Calculated properties

crystal, space group, functional, result
AcGaN2, P21/c, r2SCAN, G-modulus 43 GPa; Young's modulus 113 GPa
CdZn2(CN2)3, "F222, No. 22", r2SCAN+rVV10, formation enthalpy -0.1 eV per atom